| crystal | space group | functional | ⟨dNN⟩ (Tl site, 4-fold coordination) [Å] |
|---|---|---|---|
| CdTlGaSe2Te2 | C2 | r2SCAN | 2.785 |